First-principles data

RPBE ΔSCF on r²SCAN+rVV10 geometries predicts that a C atom (bonded to 3 H and N) of gaseous methylhydrazine (MeNHNH2) (free gas-phase molecule) has a core-level C 1s binding energy (from the vacuum level, calibrated to one measured line) of 291.52 eV and a core-level C 1s binding-energy shift (relative to C bonded to 4 H in gaseous CH4) of 0.68 eV. DFT-r2SCAN gives an In atom (with a share of the trapped electrons; neighbours O at 2.14, 2.18, 2.19, 2.22 and 2.38 Å; nearest metal Ga at 2.68 Å; 1.9 Å from the defect) at an O vacancy (charge 0; the missing O was bonded to 2 In and 2 Ga; nearest metals Ga at 1.5 Å, In at 1.9 Å, In at 2.3 Å, Ga at 2.5 Å and Ga at 3.4 Å) in amorphous InGaO_x (In/Ga = 1/2) (remark: such values missed their lab check, which had only other elements; a learned potential made the glass) a quadrupole coupling C_Q of ¹¹⁵In of -262 MHz and a field-gradient asymmetry η of 0.50. transition-state theory on ωB97M-V//r²SCAN+rVV10 with a CCSD(T) cluster correction gives the reaction SiH2(g) + H* → SiH3* (insertion in a surface bond) at a surface C atom at a step's edge on H-covered (0001) surface of the 4H polytype of SiC, with bilayer steps (surface supercell of 2.62 nm²) (remark: not checked against measurements; a barrierless path may exist; a structure isn't fully relaxed) a log10 of the rate of crossing the barrier in s⁻¹ (from the gas at 1 Torr, per free site, 1100 °C) of 0.2, a log10 of the rate of crossing the barrier in s⁻¹ (from the gas at 1 Torr, per free site, 1350 °C) of 0.7 and a log10 of the rate of crossing the barrier in s⁻¹ (from the gas at 1 Torr, per free site, 1600 °C) of 1.1. vdW-DF2 predicts that adsorbed Cl atom on the bare (0001) surface of rhenium (0.95/nm² coverage) has a shortest bond from adsorbate Cl to surface Re of 2.63 Å. r²SCAN with semicore states predicts that a Ga atom (bonded to 4 O at 1.83 to 1.89 Å) in amorphous In-Ga-Zn-O (In:Ga:Zn = 1:4:1) (pristine, quenched model 1) (remark: such values missed their lab check; a learned potential made the glass) has a quadrupole coupling C_Q of ⁷¹Ga of -22.5 MHz. r²SCAN+rVV10 gives SiMe2(OMe)2 adsorbed on bare Cu(111) (molecularly adsorbed at 1.14 per nm²) (remark: this method missed its lab check) an adsorption energy (negative if bound) of -0.83 eV. DFT-r2SCAN predicts that the Sn-vacancy pair ($\mathrm{Sn_{Al}}$–$\mathrm{V_{Al}}$) in wurtzite aluminum nitride (space group P6$_3$mc, hexagonal) (in the most stable geometry along its diffusion pathway) (remark: a rival form or path lies close; not checked against measurements) has a relaxation volume (charge -2, Fermi level at the valence band top) of 12.1 Å³ and a relaxation volume (charge -2, Fermi level at the conduction band bottom) of -1.4 Å³. TASK on r²SCAN geometries predicts that Si (Fd-3m) doped with 0.781 at.% substitutional Sb (3.9×10²⁰ cm⁻³) (periodic dopants in charge state q = 0, undoped lattice parameters from r2SCAN, w/o SOC) (remark: not checked against measurements) has a band velocity relative to the undoped band's (corrected for the array's band folding, at the Fermi surface) of 1, a spectral weight kept by the unfolded band (at the Fermi surface) of 96 %, a share of the band on Sb (at the Fermi surface) of 3.4 % and a share of the band on the replaced atom before doping (at the Fermi surface) of 0.8 %.